Calculated properties

Lu1 Ru5 in No. 191 by MACE-MPA-0 (machine-learned potential) → lowest zone-centre optic mode frequency (negative when imaginary) -57.99 cm-1
O5 Ta2 in No. 65, biaxial ε<sub>∥</sub> = -1%, (100) plane by GGA-PBE → lowest zone-centre optic mode frequency (negative when imaginary) -56.85 cm-1, direction-averaged optical dielectric constant 5.390, isotropically averaged refractive index n(λ → ∞) 2.322 [experiment: unstrained O5 Ta2 (phase not stated): electronic permittivity = 4.84 (from refractive index squared), refractive index = 2.24 (single crystal, at 514.5 nm)]
Ge1 I4 in No. 215, at the lattice parameters of SnI<sub>4</sub> by LDA → lowest zone-centre optic mode frequency (negative when imaginary) 36.36 cm-1
MgMnSeTe in Pm by PET-OMat-S (machine-learned potential) → lowest zone-centre optic mode frequency (negative when imaginary) 45.43 cm-1
Al1 La1 O6 Sc1 Y1 in No. 146 by GGA-PBE → lowest zone-centre optic mode frequency (negative when imaginary) 119.1 cm-1
F3 Lu1 in No. 164, -2.4% strain applied along the [0001] axis by SevenNet-0 (machine-learned potential) → lowest zone-centre optic mode frequency (negative when imaginary) 103.9 cm-1
O1 Pb1 in No. 31, biaxial ε<sub>∥</sub> = -1.6%, (010) plane by rev-vdW-DF2 → lowest zone-centre optic mode frequency (negative when imaginary) 45.42 cm-1
F2 N2 Pb1 Si1 in No. 65 by LDA (remark: doubtful) → lowest zone-centre optic mode frequency (negative when imaginary) -139.6 cm-1
Hf1 O2 in No. 137, biaxial ε<sub>∥</sub> = -2%, (110) plane by WC → lowest zone-centre optic mode frequency (negative when imaginary) 107.7 cm-1
GaVO4 in Cmmm by PET-OMAD-S (machine-learned potential) → lowest zone-centre optic mode frequency (negative when imaginary) -353.1 cm-1
B1 Ga4 In1 N6 in No. 156 by GFN1-xTB (tight binding) → lowest zone-centre optic mode frequency (negative when imaginary) -78.74 cm-1
NaSn3 in Pm-3m, -1.2% uniaxial strain along [001] by MACE-MPA-0 (machine-learned potential) → lowest zone-centre optic mode frequency (negative when imaginary) 43.79 cm-1
lonsdaleite-type Sn by LDA → lowest zone-centre optic mode frequency (negative when imaginary) 29.09 cm-1
O4 Ti1 W1 in No. 113 by CHGNet 0.3.0 (machine-learned potential) (remark: doubtful: it relaxed to a cell whose proportions differ from the given one's by over 8%) → lowest zone-centre optic mode frequency (negative when imaginary) -249.6 cm-1
Al1 Co1 Fe2 in No. 123 by MACE-MPA-0 (machine-learned potential) (remark: doubtful: it relaxed to a cell whose proportions differ from the given one's by over 8%) → lowest zone-centre optic mode frequency (negative when imaginary) 182.6 cm-1
ordered Ga<sub>0.5</sub>Al<sub>0.5</sub>N in No. 156 by PET-MAD-S 1.6+D3(BJ) (machine-learned potential) → lowest zone-centre optic mode frequency (negative when imaginary) 190.2 cm-1
Al1 In1 N3 Sc1 in No. 156, biaxial ε<sub>∥</sub> = +1%, (0001) plane by GGA-PBEsol → lowest zone-centre optic mode frequency (negative when imaginary) 129.9 cm-1, direction-averaged optical dielectric constant 8.301, isotropically averaged refractive index n(λ → ∞) 2.881, linear birefringence (e-ray index minus o-ray index) -0.024
As1 Ga2 N1 in No. 115, applied [100]–[001] shear of +2.25% by GGA-PBEsol → lowest zone-centre optic mode frequency (negative when imaginary) 100.6 cm-1
S2 W1 in No. 194, (0001)-plane biaxial strain: +2.4%, cell clamped out of plane by GFN1-xTB (tight binding) → lowest zone-centre optic mode frequency (negative when imaginary) 20.84 cm-1
GeSi3C4 in P3m1, +0.75% biaxial strain in the (0001) plane by GGA-PBEsol → lowest zone-centre optic mode frequency (negative when imaginary) 147.2 cm-1, direction-averaged optical dielectric constant 7.438
CoCu in P63/mmc by SevenNet-0 (machine-learned potential) → lowest zone-centre optic mode frequency (negative when imaginary) 72.23 cm-1
Cs2ClBr in R-3m by PBEsol+D3(BJ) → lowest zone-centre optic mode frequency (negative when imaginary) 53.79 cm-1
La4InSnSi4 in P4/m by GGA-PBE → lowest zone-centre optic mode frequency (negative when imaginary) 64.99 cm-1
Fe1 Se1, ultrathin sheet by PET-OMat-S (machine-learned potential) → lowest zone-centre optic mode frequency (negative when imaginary) 130.7 cm-1